DFT results

With rev-vdW-DF2, we obtain for a bilayer of GaSe-type Ga2SeTe (Se-Ga-Ga-Te from the bottom) on GaSe-type Ga2SeTe (Te-Ga-Ga-Se from the bottom) sliding from AbbA BaaB to AbbA CbbC stacking (stacking written from the bottom layer up, anion sites capitalized) (remark: not checked against measurements) a lattice constant (fixed at the lone layer's) of 3.945 Å.
Calculations on a bilayer of GaSe-type GaInSe2 (Se-Ga-In-Se from the bottom) on ZrSe2 sliding from AbC AbbA to AbC BccB stacking (registry given bottom first, anions in caps, strained to a shared lattice constant a) with rev-vdW-DF2 (remark: not checked against measurements) yield a lattice constant of 3.834 Å, a change in the electrostatic potential step (vacuum above minus below) of -30.0 mV and a switchable 2D polarization (half the magnitude of the change in the vertical dipole per area) of 0.133 pC/m.
Calculations on a 5-layer stack of MoSe2 in AbA BcB CaC BcB AbA stacking (sites lettered from the bottom, anions in capitals) with LDA (remark: not checked against measurements) yield a lattice constant (fixed at the lone layer's) of 3.244 Å, an electrostatic potential step (vacuum above minus below) of 0.0 mV and an out-of-plane 2D polarization (positive upward) of 0.000 pC/m.
With optB86b-vdW, we obtain for a bilayer of WSiGeN4 (N-Si-N-W-N-Ge-N from the bottom) on WSi2N4 sliding from AbBcBbA BaAcAaB to AbBcBbA CbBaBbC stacking (registry given bottom first, anions in caps, strained to a shared lattice constant a) (remark: not checked against measurements) a lattice constant of 2.932 Å, a change in the electrostatic potential step (vacuum above minus below) of 0.3 mV, a switchable 2D polarization (half the magnitude of the change in the vertical dipole per area) of 0.001 pC/m and a peak interlayer shear stress (out of AbBcBbA BaAcAaB stacking) of 1215 MPa.
Calculations on MoSSe (Se-Mo-S upward) sliding atop MoSSe (S-Mo-Se upward) from AbA BcB to AbA CaC stacking (-4% equibiaxial strain, bottom-up stacking notation, uppercase anions) with rev-vdW-DF2 (remark: not checked against measurements) yield a lattice constant (fixed at the lone layer's with this strain) of 3.099 Å, a change in the electrostatic potential step (vacuum above minus below) of 45.7 mV, a switchable 2D polarization (half the magnitude of the change in the vertical dipole per area) of 0.203 pC/m, a 2D elastic constant C11 of one layer of 171.0 N/m and a 2D elastic constant C12 of one layer of 35.3 N/m.
Calculations on a bilayer of HfSSe (S-Hf-Se from the bottom) on GaSe sliding from AbbA BcA to AbbA CaB stacking (registry given bottom first, anions in caps, strained to a shared lattice constant a) with r2SCAN+rVV10 (remark: not checked against measurements) yield a lattice constant of 3.720 Å, a biaxial strain of the GaSe layer of -0.84 %, a biaxial strain of the HfSSe (S-Hf-Se from the bottom) layer of 0.89 %, a magnitude of the electrostatic potential step across a lone HfSSe layer on this lattice of 0.071 V, a change in the electrostatic potential step (vacuum above minus below) of 29.9 mV and a switchable 2D polarization (half the magnitude of the change in the vertical dipole per area) of 0.133 pC/m.
With rev-vdW-DF2, we obtain for In2S3 bilayer (α-In2Se3 type) with the upper layer fourfold side up on the lower layer fourfold side down, sliding from AbBcA BaCcB to AbBcA CbAaC (-4% equibiaxial strain, bottom-up stacking notation, uppercase anions) (remark: not checked against measurements; a layer's own planes slip at some shifts, so it may keep its form only by symmetry) a lattice constant (fixed at the lone layer's with this strain) of 3.735 Å, a change in the electrostatic potential step (vacuum above minus below) of -25.1 mV, a switchable 2D polarization (half the magnitude of the change in the vertical dipole per area) of 0.111 pC/m and a peak interlayer shear stress of 330 MPa.
Calculations on a bilayer of α-In2Se3-type In2Te3 (fourfold side down) sliding from AbBcA BcCaB to AbBcA CaAbC stacking (stacking written from the bottom layer up, anion sites capitalized) with r2SCAN+rVV10 (remark: a layer's own planes slip at some shifts, so it may keep its form only by symmetry) yield a lattice constant (fixed at the lone layer's) of 4.324 Å.
With rev-vdW-DF2, we obtain for a bilayer of ZrSSe (Se-Zr-S from the bottom) on ZrSSe (S-Zr-Se from the bottom) sliding from AbC AbC to AbC BcA stacking (stacking written from the bottom layer up, anion sites capitalized) (remark: not checked against measurements) a lattice constant (fixed at the lone layer's) of 3.713 Å.
With r2SCAN+rVV10, we obtain for single-layer α-In2Se3-structured GaInS3 with atomic planes S/Ga/S/In/S from the bottom up (polar starting point (bottom metal in tetrahedra, top metal in octahedra), relaxed) a lattice constant of 3.748 Å.
With optB86b-vdW, we obtain for an anti-aligned CdCl2-on-SnSe2 bilayer under in-plane interlayer translation from the AbC AcB to the AbC BaC registry (registry given bottom first, anions in caps, strained to a shared lattice constant a) (remark: not checked against measurements) a lattice constant of 3.827 Å, a change in the electrostatic potential step (vacuum above minus below) of -7.7 mV and a switchable 2D polarization (half the magnitude of the change in the vertical dipole per area) of 0.034 pC/m.
With optB86b-vdW, we obtain for parallel two-layer GaS with the top layer sliding from BccB to CaaC over an AbbA bottom layer (+4% equibiaxial strain, bottom-up stacking notation, uppercase anions) (remark: not checked against measurements) a lattice constant (fixed at the lone layer's with this strain) of 3.736 Å, a change in the electrostatic potential step (vacuum above minus below) of 0.6 mV, a switchable 2D polarization (half the magnitude of the change in the vertical dipole per area) of 0.003 pC/m, a peak interlayer shear stress of 338 MPa, a 2D elastic constant C11 of one layer of 65.0 N/m and a 2D elastic constant C12 of one layer of 10.3 N/m.